First-principles data

Q: What does r2SCAN + harmonic transition-state theory give for an O vacancy near the interface of HfO$_2$ on SiO$_2$ on Si(001) (0.3 Å into the Si from interface 1, the upper (001) face of Si against SiO2, total charge 0, reaction: among the atoms of Si-Si + HCl, a step that breaks Si-Si, Hf-Cl and O-H and forms Si-H, Si-Cl and Si-H) (remark: one path at one site in one model; a more direct path may be much lower; an end point may not be fully relaxed; more than one step, with one saddle converged; only H's modes are counted; no tunnelling; not checked against measurements)?
A: The kinetic isotope effect on the forward rate, hydrogen over deuterium (at 125 °C) is 3.4 and the kinetic isotope effect on the forward rate, hydrogen over deuterium (at 400 °C) is 2.1.

Task: estimate the r2SCAN result for interstitial oxygen in amorphous indium gallium zinc oxide (In:Ga:Zn = 1:3:2) (at a site where it rests at charge 0 as a peroxide ion, with O bonded to Ga at 1.87 Å, Zn at 2.13 Å, In at 2.46 Å, and O bonded to In at 2.18 Å, In at 2.26 Å) (remark: a learned potential made the glass; not checked against measurements, and a related check on crystals missed; a single hole may be bound too weakly; one site in one model).
Answer: effective correlation energy U -0.31 eV

Q: What does r2SCAN+rVV10 give for MoO2Cl2 adsorbed on a-TiO$_2$ slab with 4.1 surface OH per nm² (surface cell area 1.46 nm²) (remark: not checked against measurements; one patch of a glass that a learned potential made)?
A: The molecular adsorption energy (negative if bound) is -1.39 eV.

Task: estimate the rev-vdW-DF2//r2SCAN+rVV10 result for (3-dimethylaminopropyl)dimethylindium adsorbed on bare β-Ga2O3(010) (non-dissociative adsorption, θ = 0.73 nm⁻²) (remark: not checked against measurements; partly dissociated, with a bond stretched by over 18%; the surface is metastable, as it has a lower form; at best metastable, as a reacted form is lower in r2SCAN+rVV10).
Answer: adsorption energy (negative if bound) -2.77 eV

Q: What does harmonic transition-state theory on RPBE//rev-vdW-DF2 give for the reaction SiI2N(CH3)2* → N(CH3)2* + SiI2* on Si-terminated C49-TiSi2(021) (axes a < c < b) (remark: an adsorbate has partly split; the saddle has no imaginary mode on a rigid slab; further bonds break past the saddle)?
A: The log10 of the backward rate constant in s⁻¹ (300 °C, per site at unit coverages) is 7.1.

Q: What does r2SCAN+rVV10 give for a surface O atom (bonded to Hf, and to Hf of the adsorbate; level with the adsorbate-free surface's top heavy atom) beside the adsorbed product of the step O-H* + Hf(NMe2)4 → O-Hf(NMe2)3* + HNMe2 on amorphous HfO2 with 6.7 OH per nm² (coverage 0.84 per nm²) (remark: one small patch, and a learned potential made the glass; the product may have lower forms)?
A: The bond length O-Hf is 2.03 Å and the bond length O-Hf (to the adsorbate) is 1.88 Å.

Q: What does ωB97M-V/SMD//B3LYP-D4 give for the second transition state in the aqueous cleavage of the Si-Si bond of SiH2(OH)-Si(SiH3)2GeH3 (a cluster model of SiGe) by HF2⁻ (3 further explicit waters, etchant at 1 mol/L, associative path; at this point: Si-F forms, Si-O breaks and H transfer)?
A: The Si-Si Wiberg bond order (bond to the leaving group) is 0.95, the intrinsic atomic orbital charge on the central Si is 0.88 e and the intrinsic atomic orbital charge on the leaving Si is -0.20 e.

Q: What does r2SCAN give for an O atom (bonded to 3 Ga; 3.96 Å from the defect) at interstitial H (charge -1; as a hydroxyl; nearest metals Ga at 2.5 Å, In at 2.6 Å, Ga at 2.7 Å, Ga at 3.0 Å and Ga at 3.1 Å) in amorphous In-Ga oxide (In:Ga = 1:5) (remark: not checked against measurements; a learned potential made the glass; metals trap two of the electrons, and in HSE06 such forms are almost never as stable as charge +1; without the cell's charged background, about 0.2 eV higher per unit of positive charge; with the core hole its sign may differ)?
A: The initial-state O 1s binding-energy shift (relative to its element's mean in the defect-free film) is 0.27 eV and the initial-state O 1s binding-energy shift (relative to the same atom without the defect) is 0.06 eV.

Task: estimate the optB88-vdW//r2SCAN+rVV10 result for the reaction HfCp(NMe2)3 → C11H22HfN3* + H* (by C-H scission; HfCp(NMe2)3 = (cyclopentadienyl)tris(dimethylamido)hafnium) at a full inhibitor layer of C6H6 (bound by C6H6 → C6H6*; 2.5 per nm²), less one molecule per cell, on clean Ru(0001) (surface cell area 1.57 nm²) (remark: not checked against measurements; the inhibitors move aside, over an unknown barrier).
Answer: reaction energy (from the separated reactants to the adsorbed products) -1.45 eV

Q: What does r2SCAN ΔSCF give for an O atom (neighbours In at 2.08 Å (which has 5 O), In at 2.19 Å (5 O), In at 2.21 Å (5 O), In at 2.27 Å (5 O)) in amorphous In-Ga-Zn oxide (In:Ga:Zn = 10:1:1) (defect-free, quenched sample 1) (remark: not checked against measurements; a learned potential made the glass)?
A: The core-level O 1s binding-energy shift (relative to its element's mean in the defect-free film) is 0.17 eV.

Q: What does transition-state theory on optB88-vdW//r2SCAN+rVV10 give for MoO2Cl2 adsorbed on a full inhibitor layer of 3-hexyne (bound by hexyne → C6H9* + ½ H2; 3.3 per nm²), less one molecule per cell, on clean Mo(110) (10 Pa gas pressure, 1.54 nm² cell) (remark: not checked against measurements; with estimated vibrations)?
A: The log10 of the equilibrium fractional coverage by the intact molecule, ignoring reactions (400 °C) is 0.0.

Q: What does r2SCAN give for interstitial C next to interstitial H in 4H-SiC (P63mc) (4H polytype, charge -1, C1 symmetry, local vibrational mode: the 4th highest of 7 found about its light atoms, a bend or wag of H across its bond to C) (remark: further local modes may be missing)?
A: The harmonic wavenumber is 1089 cm-1.

Task: estimate the r2SCAN ΔSCF result for an arsenic–hydrogen defect pair ($\mathrm{As_{Si}}$–$\mathrm{H_{i}}$) in low quartz (silicon dioxide) (charge 0, atom: As with 3 O at 1.77 to 1.79 Å, part of the defect) (remark: such values missed their lab check).
Answer: core-level As 3d binding-energy shift (relative to As on Si's site at charge +1) -3.12 eV, initial-state part of the As 3d shift (relative to As on Si's site at charge +1) -3.57 eV and final-state (screening) part of the As 3d shift (relative to As on Si's site at charge +1) 0.45 eV

Q: What does r2SCAN-D4/SMD//B3LYP-D4 with no outer waters give for RuOF4(HF) + HF = RuF6(H2O) (aqueous) (remark: not checked against measurements, and ωB97M-V/SMD's mean absolute error on binding constants is 8.1 log units)?
A: The log10 of the equilibrium constant at 25 °C is -18.8.

Task: estimate the r2SCAN result for an O atom (bonded to 4 In; 3.74 Å from the defect) at an O vacancy (charge +2; the missing O was bonded to 4 In; nearest metals In at 2.0 Å, In at 2.4 Å, In at 2.5 Å, In at 2.7 Å and In at 3.2 Å) in In$_2$O$_3$ in the amorphous phase (remark: not checked against measurements; a learned potential made the glass; includes a lasting rearrangement of the glass; without the cell's charged background, about 0.2 eV higher per unit of positive charge; with the core hole its sign may differ).
Answer: initial-state O 1s binding-energy shift (relative to its element's mean in the defect-free film) 0.13 eV and initial-state O 1s binding-energy shift (relative to the same atom without the defect) 0.27 eV

Q: What does B3LYP-D4/C-PCM give for the second transition state in the aqueous cleavage of the Si-Cl bond of Si(OSiH3)(OH)2-Cl (a cluster model of SiO2 with leftover Cl) by water (helped by HF) (3 further explicit waters, etchant at 1 mol/L, associative path; at this point: Si-Cl breaks and H transfer)?
A: The Si-Cl distance (bond to the leaving group) is 2.622 Å and the magnitude of the imaginary frequency is 80 cm-1.

Q: What does HSE06 on r2SCAN geometries give for an O atom (bonded to 2 Ga and 1 Zn; 3.85 Å from the defect) at interstitial H (charge +1; as a hydroxyl; nearest metals Ga at 2.5 Å, Ga at 2.6 Å, In at 2.6 Å, Ga at 2.9 Å and Zn at 3.1 Å) in InGaZnO$_4$ in the amorphous phase (remark: such values missed their lab check; a learned potential made the glass)?
A: The quadrupole coupling C_Q of ¹⁷O is 5.60 MHz.

Q: What does rev-vdW-DF2 give for the (1 0 0) face of cubic trimolybdenum silicide (Pm$\bar{3}$n, cubic) (outer planes as cut: Mo/Mo2Si/Mo/Mo2Si at depths of 0.0/1.2/2.4/3.7 Å) (remark: not checked against measurements)?
A: The work function is 4.24 eV.

Q: What does r2SCAN+rVV10 give for Ta_3 on clean TiC(100) (most stable cluster geometry obtained, surface reaction not included) (remark: this method missed its lab check; rests on an intact structure that is metastable against reacting with the surface)?
A: The binding energy per atom against isolated adatoms (positive if bound) is 0.65 eV, the energy to detach one atom as an isolated adatom is 1.38 eV, the energy per atom relative to the bulk metal is 1.96 eV and the binding energy per atom against free atoms (positive if bound) is 6.35 eV.

Task: estimate the PBEsol result for Cl at the Σ9 (221)[1$\bar{1}$0] symmetric tilt grain boundary in fcc Rh (boundary loaded with 1.15 solute atoms per nm²) (remark: the same calculation in r2SCAN missed its lab check).
Answer: segregation energy from its most stable site in bulk Rh (negative if bound) (most stable site) -1.22 eV

Q: What does B2GP-PLYP-D3(BJ)//ωB97X-D3(BJ) give for gaseous ReI2 (name: rhenium diiodide) (remark: not checked against measurements; spin-contaminated)?
A: The vertical ionization energy is 8.43 eV.

Q: What does transition-state theory with Eckart tunneling on r2SCAN-D4//ωB97X-D3(BJ) give for the silylation channel of the gas-phase SiH$_2$Cl$_2$ + SiHCl$_3$ reaction leading to SiH$_2$ClSiCl$_3$ + HCl (remark: not checked against measurements)?
A: The log10 of the rate constant in cm³ molecule⁻¹ s⁻¹ (100 °C, high-pressure limit) is -47.2, the log10 of the rate constant in cm³ molecule⁻¹ s⁻¹ (200 °C, high-pressure limit) is -40.3, the log10 of the rate constant in cm³ molecule⁻¹ s⁻¹ (300 °C, high-pressure limit) is -35.7 and the log10 of the rate constant in cm³ molecule⁻¹ s⁻¹ (400 °C, high-pressure limit) is -32.5.

Q: What does ωB97X-D3(BJ) give for the gas-phase reaction Al(CH3)3 + SiH3OSiOSiH3 → Al(Si(CH3)(OSiH3)2)(CH3)2 (second reactant: a molecular model of a twofold Si, which is a silylene; surface modeled: silica)?
A: The Al-C distance (reacting bond in the first reactant) is 1.96 Å, the Al-C Mayer bond order (reacting bond in the first reactant) is 1.05 and the Hirshfeld charge on the Al in the first reactant is 0.59 e.

Task: estimate the rev-vdW-DF2 result for the reaction SiCl2F* → SiCl2* + F* on Mo/Si-terminated tetragonal MoSi2(110) (remark: not checked against measurements).
Answer: reaction energy (each species adsorbed separately) 0.71 eV

Q: What does r2SCAN+rVV10 give for the etch step Cl(g) → Cl (on the site's own Si), with the surface's Ge-Si (the named bond) parted (the first reaction of Cl• near the Si-Ge back bond of (*Ge)(*Si)SiCl2; once the site has reacted with 1 Cl2; Ge in place of one of the site's Si neighbours) on Si(100)-(2×1) surface with every surface dimer terminated by one Cl per atom (1.18 nm² supercell) (remark: this method missed its lab check on barriers; another bond may react more easily; includes the strain of a crowded layer; semilocal DFT tends to lower or remove radicals' barriers; the path was followed in a higher electronic state; the saddle may be that of another motion; without the halogen atom's spin-orbit coupling)?
A: The transition-state energy (relative to the separated reactants) is -0.36 eV.

Task: estimate the transition-state theory on r2SCAN-D4//PBE0-D3(BJ) result for the gas-phase reaction TiCl3(OEt) → TiHCl3 + MeCHO (remark: not checked against measurements; the saddle lies below the separated products).
Answer: log10 of the high-pressure rate constant in s⁻¹ (200 °C) -12.6, log10 of the high-pressure rate constant in s⁻¹ (300 °C) -8.0 and log10 of the high-pressure rate constant in s⁻¹ (400 °C) -4.8

Q: What does r2SCAN with HSE06 band edges give for germanium replacing aluminum in α-aluminum trifluoride (R$\bar{3}$c, rhombohedral) (remark: a further charge may be stable; this method missed its lab check)?
A: The highest stable charge is 1 e and the lowest stable charge is -1 e.

Task: estimate the r2SCAN result for an O atom (bonded to 3 Zn; 2.81 Å from the defect) at an O vacancy holding two H (charge 0; as two H on metals; the missing O was bonded to 1 In, 1 Ga and 1 Zn; nearest metals Ga at 2.2 Å, Zn at 2.2 Å, In at 2.3 Å, Zn at 3.3 Å and Zn at 3.5 Å) in In-Ga-Zn oxide (amorphous, 1:3:6 metal atomic ratio) (remark: not checked against measurements; a learned potential made the glass; with the core hole its sign may differ).
Answer: initial-state O 1s binding-energy shift (relative to its element's mean in the defect-free film) -0.47 eV and initial-state O 1s binding-energy shift (relative to the same atom without the defect) 0.22 eV

Q: What does r2SCAN+rVV10 give for a freestanding GaN thin film with (0001) orientation and 10 cation layers derived from the wurtzite structure (P63mc) (adsorbate-free) (remark: not checked against measurements; the relaxation didn't fully converge)?
A: The effective coordination number in cation layer 1 (counted from the polarization's positive face) is 3.0, the effective coordination number in cation layer 2 (counted from the polarization's positive face) is 4.0, the effective coordination number in cation layer 3 (counted from the polarization's positive face) is 4.0, the effective coordination number in cation layer 4 (counted from the polarization's positive face) is 4.0, the effective coordination number in cation layer 5 (counted from the polarization's positive face) is 4.0 and the effective coordination number in cation layer 6 (counted from the polarization's positive face) is 4.0.

Q: What does r2SCAN on rescaled PBEsol geometries give for cleavage through a sheet of Pd on Fe sites in the (110) plane of Fe (Im-3m) (4.55 Pd per nm² or 1 per 4 primitive cells of the plane, neutral cell, cut between atomic planes 1.97 Å apart) (remark: not checked against measurements)?
A: The change in the rigid work of separation per Pd atom (from the pure crystal's) is -0.61 eV, the peak traction (in rigid separation, estimated at PBEsol's peak opening) is 31.1 GPa and the relative change in the peak traction (from the pure crystal's, estimated at PBEsol's peak opening) is -6.1 %.

Q: What does PBE0-D3(BJ)/SMD//B3LYP-D4 with no outer waters and a literature proton hydration energy give for the aqueous-phase reaction CdF$_2$(H$_2$O)$_4$ → CdF$_2$(OH)(H$_2$O)⁻ + 2 H$_2$O + H⁺ (remark: the same calculation in ωB97M-V/SMD missed its lab check; the method's mean absolute error on like measurements is 4.1 log units)?
A: The pKa at 25 °C is 11.0.

Q: What does LAK on r2SCAN geometries give for an O atom (neighbours Ga at 1.82 Å (which has 4 O), Ga at 1.82 Å (4 O), In at 2.21 Å (6 O); 2.55 Å from the defect) at an O vacancy holding one H (charge +1; as H on metal; the missing O was bonded to 1 Ga and 2 Zn; nearest metals Zn at 1.7 Å, Zn at 1.8 Å, Ga at 2.6 Å, Zn at 3.1 Å and Ga at 3.2 Å) in In-Ga-Zn oxide (amorphous, 1:1:2 metal atomic ratio) (remark: such values missed their lab check; a learned potential made the glass; the sign means little, as η is near 1)?
A: The quadrupole coupling C_Q of ¹⁷O is 4.93 MHz and the field-gradient asymmetry η is 0.95.